{"compound": "Ag1 Na2 O2 Rb1", "space_group": "I4/mmm, #139", "method": "r²SCAN", "volume [Å³ per atom]": 18.0}
{"compound": "HfPd2NiGe2", "space_group": "P-4m2", "method": "LDA", "density of states within about 0.2 eV of the Fermi level [states/eV per atom]": 0.635}
{"compound": "Nb7 Pt1", "space_group": "I4/mmm, #139", "method": "r²SCAN", "volume [Å³ per atom]": 17.5}
{"compound": "Hg1 Pb1 Sn2 Te4", "space_group": "Imma, #74", "system": "Imma order with 46% unlike pairs", "method": "LDA", "remark": "doubtful: it includes the strain energy of another functional's geometry", "energy relative to the P2/m order [meV/atom]": 0.020}
{"compound": "1T-hafnium(IV) telluride", "method": "rev-vdW-DF2", "bulk modulus [GPa]": 29}
{"compound": "Al1 B1 Ga1 P3", "space_group": "Cm, #8", "method": "GGA-PBEsol", "mean electron mass [electron masses]": 0.34}
{"compound": "Mn5 Ta4 Ti1", "space_group": "P4/mmm, #123", "method": "PET-OMat-S (machine-learned potential)", "elastic constant C44 [GPa]": 72.10, "Poisson's ratio (Hill average)": 0.306, "longitudinal speed of sound in a polycrystal [km/s]": 5.272, "transverse speed of sound in a polycrystal [km/s]": 2.788, "elastic Debye temperature [K]": 383.8}
{"compound": "1T-HfSe2", "space_group": "P-3m1", "system": "+4.5% uniaxial strain along [1-100]", "method": "MACE-MPA-0+D3(BJ) (machine-learned potential)", "volume [Å³ per atom]": 24.7}
{"compound": "rhombohedral BiAlO3", "system": "-0.5% biaxial strain in the (11-20) plane", "method": "DD-r2SCANH", "calculated smallest direct gap [eV]": 4.756}
{"compound": "Cr2 O6 Te1", "space_group": "P42/mnm, #136", "system": "no spin", "method": "GGA-PBEsol", "energy relative to the ferromagnetic start [meV per Cr atom]": 563.1}
{"compound": "Ag2 S5 Sc2 Zn1", "space_group": "Cm, #8", "method": "GGA-PBEsol", "remark": "doubtful", "hole mass (harmonic mean over directions) [m_e]": 1.512}
{"compound": "As2 Hf1 Sn2 Zr3", "space_group": "P3m1, #156", "method": "SevenNet-0 (machine-learned potential)", "energy of formation [eV per atom]": -0.81}
{"compound": "LuBiO4", "space_group": "P21/c", "method": "DD-RSH-CAM", "calculated smallest direct gap [eV]": 3.268}
{"compound": "BiNbO4", "space_group": "Cmc21", "system": "+1.5% biaxial strain in the (001) plane", "method": "HSE", "calculated band gap [eV]": 3.62, "observed": "unstrained BiNbO4 (phase not stated): band gap 2.6 eV"}
{"compound": "Ga7As6Sb", "space_group": "R3m", "system": "+1% biaxial strain in the (0001) plane", "method": "GGA-PBEsol", "energy relative to the unstrained cell [meV/atom]": 1.947, "mean in-plane stress, positive in tension [GPa]": 1.432}
{"compound": "La3 Si2 Zn4", "space_group": "P-62m, #189", "method": "HSE", "energy of formation [eV per atom]": -0.54}
{"compound": "C10H8Br2I2N2Pd", "space_group": "P-1, #2", "method": "r2SCAN+rVV10", "remark": "doubtful", "hole mass (harmonic mean over directions) [m_e]": 4.964}
{"compound": "CaBeSbH", "space_group": "P3m1", "method": "r²SCAN", "mean electron mass [electron masses]": 0.47}
{"compound": "Ti3Nb3Au2", "space_group": "R32", "method": "PBEsol+SOC", "density of states within about 0.2 eV of the Fermi level [states/eV per atom]": 0.678}
{"compound": "Ba1 Hf2 O6 Pb1", "space_group": "Pmm2, #25", "system": "+6.75% shear strain between [001] and [010]", "method": "GGA-PBEsol", "lowest optical phonon at the zone centre (negative if imaginary) [cm⁻¹]": 43.49, "mean electronic relative permittivity": 5.333, "long-wavelength refractive index (mean over directions)": 2.309}
{"compound": "Cl2 H4 K3 Rb3", "space_group": "C2, #5", "method": "GGA-PBEsol", "mean electron mass [electron masses]": 0.62}
{"compound": "Lu2Ge2O5", "space_group": "P-3m1", "system": "on the lattice of Sc2Ge2O5", "method": "SG4", "mean electron mass [electron masses]": 0.36}
{"compound": "B1 C1 W4", "space_group": "P2/c, #13", "system": "+1.5% biaxial strain in the (100) plane", "method": "r²SCAN", "density of states within about 0.4 eV of the Fermi level [states/eV per atom]": 0.421, "energy relative to the unstrained cell [meV/atom]": 8.859, "mean in-plane stress, positive in tension [GPa]": 7.438}
{"compound": "rock-salt LaP", "space_group": "Fm-3m", "method": "PBEsol+SOC", "density of states within about 0.2 eV of the Fermi level [states/eV per atom]": 0.119}